First-principles data

r²SCAN+rVV10 with independent particles and HSE06's gap gives Au1 Br4 Rb1 (P2₁/c) (gap: HSE06, wavelength: 589, thickness: 500) an electronic permittivity by independent particles of 4.62.